BEEF-vdW on rev-vdW-DF2 geometries predicts that an ordered monolayer of the thiol C6H6S (R-SH → RS* + H*, R = phenyl, H* on a surface anion) on bare rutile GeO2(110) (remark: this kind of calculation missed its lab check; sensitive to the slab's thickness; at one density or more, not every molecule is bonded to the surface; at one density or more, protons moved, so the layer isn't quite the equation's product) has a grafting density σ with minimum energy per molecule (σ = 2.8, 3.74 or 4.2) of 2.80 molecules/nm².

optB88-vdW on rev-vdW-DF2 geometries predicts that an ordered monolayer of the alkyne C10H18 (R-C≡CH → RCC* + ½ H2, R = octyl) on bare Ta(110) (remark: this kind of calculation missed its lab check) has a grafting density σ with minimum energy per molecule (σ = 3.72, 4.35 or 5.21) of 3.72 molecules/nm².

rev-vdW-DF2 predicts that an ordered monolayer of the phosphonic acid C12H27O3P (R-PO(OH)2 → RPO3H* + ½ H2, R = dodecyl) on clean Pt(111) (remark: this kind of calculation missed its lab check; at one density or more, includes a rearrangement of the surface) has a grafting density σ with minimum energy per molecule (σ = 3.75, 4.28 or 5) of 3.75 molecules/nm².

rev-vdW-DF2 gives an ordered monolayer of the carboxylic acid C3H6O2 (R-COOH → RCOO* + ½ H2, R = ethyl) on clean Ir(111) (remark: this kind of calculation missed its lab check) a grafting density σ with minimum energy per molecule (σ = 3.93, 4.49 or 5.24) of 4.49 molecules/nm².

optB88-vdW on rev-vdW-DF2 geometries gives an ordered monolayer of the alcohol C12H26O (R-OH → RO* + ½ H2, R = dodecyl) on clean Ag(111) (remark: this kind of calculation missed its lab check) a grafting density σ with minimum energy per molecule (σ = 3.97, 4.63 or 5.56) of 4.63 molecules/nm².

rev-vdW-DF2 predicts that an ordered monolayer of the amine C4H11N (R-NH2 → RNH2*, R = butyl) on clean Au(111) (remark: this kind of calculation missed its lab check; without the herringbone reconstruction; at one density or more, not every molecule is bonded to the surface) has a grafting density σ with minimum energy per molecule (σ = 3.92, 4.58 or 5.49) of 3.92 molecules/nm².

rev-vdW-DF2 gives an ordered monolayer of the carboxylic acid C11H5F17O2 (R-COOH → RCOO* + H*, R = 1H,1H,2H,2H-perfluorodecyl, H* on a surface anion) on uncovered (10-10) surface of hexagonal wurtzite-type ZnO (remark: this kind of calculation missed its lab check) a grafting density σ with minimum energy per molecule (σ = 1.99, 2.39 or 2.98) of 2.98 molecules/nm².

r2SCAN+rVV10 on rev-vdW-DF2 geometries gives an ordered monolayer of the alkyne C12H5F17 (R-C≡CH → RCC* + ½ H2, R = 1H,1H,2H,2H-perfluorodecyl) on clean Rh(111) (remark: this kind of calculation missed its lab check) a grafting density σ with minimum energy per molecule (σ = 2.3, 2.68 or 3.22) of 2.68 molecules/nm².

BEEF-vdW on rev-vdW-DF2 geometries gives an ordered monolayer of the carboxylic acid C8H8O2 (R-COOH → RCOO* + H*, R = benzyl, H* on a surface anion) on Al2O3(0001) (α phase, clean surface) (remark: this kind of calculation missed its lab check; at one density or more, includes a rearrangement of the surface) a grafting density σ with minimum energy per molecule (σ = 2.56, 3.41 or 5.11) of 2.56 molecules/nm².

optB88-vdW on rev-vdW-DF2 geometries predicts that an ordered monolayer of the sulfonic acid C8H18O3S (R-SO3H → RSO3* + ½ H2, R = octyl) on bare NiAl(110) surface (remark: this kind of calculation missed its lab check) has a grafting density that minimizes the energy per molecule (candidates 3.46 and 4.33) of 4.33 molecules/nm².

optB88-vdW on rev-vdW-DF2 geometries predicts that an ordered monolayer of the thiol C18H38S (R-SH → RS* + ½ H2, R = octadecyl) on bare TiC(100) surface (remark: this kind of calculation missed its lab check) has a grafting density σ with minimum energy per molecule (σ = 3.57, 4.29 or 5.36) of 3.57 molecules/nm².

r2SCAN+rVV10 on rev-vdW-DF2 geometries predicts that an ordered monolayer of the thiol C7H8S (R-SH → RS* + H*, R = benzyl, H* on a surface anion) on bare monoclinic ZrO2(-111) substrate (remark: this kind of calculation missed its lab check; at one density or more, protons moved, so the layer isn't quite the equation's product) has a grafting density that minimizes the energy per molecule (candidates 2.25 and 4.51) of 2.25 molecules/nm².

BEEF-vdW on rev-vdW-DF2 geometries predicts that an ordered monolayer of the thiol C12H23F3S (R-SH → RS* + ½ H2, R = 12,12,12-trifluorododecyl) on clean Ni(111) (remark: this kind of calculation missed its lab check) has a grafting density σ with minimum energy per molecule (σ = 3.21, 3.85 or 4.81) of 3.21 molecules/nm².

optB88-vdW on rev-vdW-DF2 geometries predicts that an ordered monolayer of the phosphonic acid C6H7O3P (R-PO(OH)2 → RPO3H* + ½ H2, R = phenyl) on clean Pd(111) (remark: this kind of calculation missed its lab check; r2SCAN+rVV10's magnetism here may be an artefact; at one density or more, without spin, though the layer may be magnetic) has a grafting density σ with minimum energy per molecule (σ = 3.81, 4.36 or 5.09) of 3.81 molecules/nm².

optB88-vdW on rev-vdW-DF2 geometries predicts that an ordered monolayer of the carboxylic acid C12H22O2 (R-COOH → RCOO* + H*, R = undec-10-enyl, H* on a surface anion) on bare rutile SnO2(110) (remark: this kind of calculation missed its lab check; sensitive to the slab's thickness; at one density or more, not every molecule is bonded to the surface; at one density or more, protons moved, so the layer isn't quite the equation's product) has a grafting density σ with minimum energy per molecule (σ = 2.33, 3.11 or 4.66) of 2.33 molecules/nm².

r2SCAN+rVV10 on rev-vdW-DF2 geometries gives an ordered monolayer of the alkyne C10H18 (R-C≡CH → RCC* + ½ H2, R = octyl) on clean Al(111) (remark: this kind of calculation missed its lab check) a grafting density σ with minimum energy per molecule (σ = 3.63, 4.15 or 4.84) of 3.63 molecules/nm².

r2SCAN+rVV10 on rev-vdW-DF2 geometries gives an ordered monolayer of the thiol C18H38S (R-SH → RS* + ½ H2, R = octadecyl) on bare Nb(110) (remark: this kind of calculation missed its lab check) a grafting density σ with minimum energy per molecule (σ = 3.72, 4.34 or 5.21) of 4.34 molecules/nm².

rev-vdW-DF2 gives an ordered monolayer of the phosphonic acid C10H6F17O3P (R-PO(OH)2 → RPO3H* + H*, R = 1H,1H,2H,2H-perfluorodecyl, H* on a surface anion) on bare tetragonal SrTiO3(001), SrO-ended (remark: this kind of calculation missed its lab check; at one density or more, protons moved, so the layer isn't quite the equation's product; at one density or more, includes a rearrangement of the surface) a grafting density σ with minimum energy per molecule (σ = 1.65, 2.2 or 3.3) of 2.20 molecules/nm².